Calculated properties

Within DFT (PBEsol), Ag₂CuAl in P4mm is found to have a bulk modulus of 125 GPa. Mn₃Pd₇ in C2/m was studied in MACE-MPA-0 (machine-learned potential) (remark: not the ground state), where its bulk modulus equals 139 GPa. Within SevenNet-l3i5 (machine-learned potential), Sc₄FeTe in C2/c is found to have a bulk modulus of 63 GPa. MgCd₃PdPtCu₆ in R3m was studied in PET-OMat-S (machine-learned potential), where its bulk modulus equals 109 GPa. Within DFT (PBEsol), ScZrRh₂ in Fm3̄m is found to have a bulk modulus of 167 GPa. Hf₂Pt₂GaBi in I4̄2d was studied in PET-MAD-S 1.6 (machine-learned potential), where its bulk modulus equals 132 GPa. RhNi2Te6 in P-31m was studied in PET-OMat-S (machine-learned potential), where its bulk modulus equals 48 GPa. Ga₃As₂N in Cmc2₁ was studied in DFT (PBEsol), where its bulk modulus equals 95 GPa. HfZrTi₃N₅ in I4mm was studied in DFT (PBEsol), where its bulk modulus equals 280 GPa. Within MACE-MPA-0 (machine-learned potential), YWO₄ in Cmmm is found to have a bulk modulus of 169 GPa. Within DFT (PBEsol), WMo2O6 in P42/mnm is found to have a bulk modulus of 293 GPa. La₂CoCuO₆ in R3̄ was studied in DFT (PBEsol), where its bulk modulus equals 180 GPa. HfSi2C3 in Imm2 was studied in HSE06 hybrid DFT, where its bulk modulus equals 198 GPa. TaV₂Si₆ in C222 was studied in DFT (PBEsol), where its bulk modulus equals 189 GPa. Within MACE-MPA-0 (machine-learned potential), MgCd₃Zn₂Te₅Se in Cm is found to have a bulk modulus of 38 GPa. Fe3Co2Pt4Ni in Pmm2 was studied in EAM (force field), where its bulk modulus equals 196 GPa. MgZn₂S₂Te in Imm2 was studied in PET-OMat-S (machine-learned potential), where its bulk modulus equals 53 GPa. HfRhCuAl in F4̄3m was studied in MACE-MPA-0 (machine-learned potential), where its bulk modulus equals 154 GPa. ZrTiNbN3 in C2/c was studied in SevenNet-0 (machine-learned potential), where its bulk modulus equals 278 GPa. ZrH₂S₂ in C2/m was studied in r2SCAN+D3(BJ), where its bulk modulus equals 19 GPa. Within r2SCAN meta-GGA, perovskite GdScO₃ is found to have a bulk modulus of 177 GPa. Within DFT (PBEsol), MgZrPdCu in F4̄3m is found to have a bulk modulus of 123 GPa. SrTeH₂F₄ in P1̄ was studied in SevenNet-0 (machine-learned potential) (remark: doubtful), where its bulk modulus equals 27 GPa. ScZr₂Zn₅ in I4/mmm was studied in PET-MAD-S 1.6 (machine-learned potential), where its bulk modulus equals 84 GPa.